DFT results

compound & space group & case & functional & remark & result \\
\hline
Mo2GaC & R3m & (11-20) face, 9.0 Å slab & HSE12 & - & density of states within about 0.2 eV of the Fermi energy 0.406 states/eV per atom \\
HfIn2 & Cmmm & (010) face, 20.2 Å slab & DFT (r2SCAN) & - & density of states within about 0.2 eV of the Fermi energy 0.341 states/eV per atom \\
VW & Fd-3m & - & DFT-PBEsol & - & density of states within about 0.2 eV of the Fermi energy 0.878 states/eV per atom; mean magnitude of the group velocity on the Fermi surface 5.230 10⁵ m/s \\
Mg8Ga & I4/mmm & (001) face, 6.6 Å slab & DFT (r2SCAN) & - & density of states within about 0.2 eV of the Fermi energy 0.575 states/eV per atom \\
Sc2ZrIn & I-4m2 & (100) face, 8.7 Å slab & DFT-PBEsol & - & density of states within about 0.2 eV of the Fermi energy 1.469 states/eV per atom \\
WAlO4 & Cmmm & (010) surface, 10.0 Å film & r2SCAN+rVV10 & - & density of states within about 0.2 eV of the Fermi energy 0.316 states/eV per atom \\
MgRh2Zn3 & P21/m & (010) face, 8.1 Å slab & DFT (r2SCAN) & - & density of states within about 0.2 eV of the Fermi energy 0.446 states/eV per atom \\
Ti2NAs & R3m & (11-20) face, 4.7 Å slab & DFT-PBEsol & - & density of states within about 0.2 eV of the Fermi energy 0.498 states/eV per atom \\
SrAu2AgZn2 & P-3m1 & - & DFT-PBEsol & - & density of states within about 0.2 eV of the Fermi energy 0.374 states/eV per atom; VRH shear modulus G 27.56 GPa; aggregate Young's modulus Y (VRH) 73.32 GPa; elastic modulus C11 139.5 GPa; elastic modulus C12 79.17 GPa; elastic modulus C13 49.01 GPa \\
Ni2AgCuIn8 & P422 & (110) face, 9.3 Å slab & hybrid DFT (HSE06) & doubtful & density of states within about 0.2 eV of the Fermi energy 0.457 states/eV per atom \\
ZrRhAg2 & I4/mmm & (100) face, 5.7 Å slab & HSEsol & - & density of states within about 0.2 eV of the Fermi energy 0.432 states/eV per atom \\
NiSi2P3 & Imm2 & (100) surface, 5.2 Å film & WC & - & density of states within about 0.2 eV of the Fermi energy 0.605 states/eV per atom \\
Zr4AgZn & P4/mmm & - & r2SCAN+SOC & - & density of states within about 0.2 eV of the Fermi energy 0.750 states/eV per atom \\
LaCu2Zn4 & I4/mmm & - & r2SCAN+D3(BJ)+SOC & - & density of states within about 0.2 eV of the Fermi energy 0.274 states/eV per atom \\
ZrVGe & I4/mmm & (001) face, 7.2 Å slab & PBEsol+SOC & - & density of states within about 0.2 eV of the Fermi energy 0.854 states/eV per atom \\
Zr3O & R-3c & (10-10) surface, 4.8 Å film & hybrid DFT (HSE06) & - & density of states within about 0.2 eV of the Fermi energy 0.618 states/eV per atom \\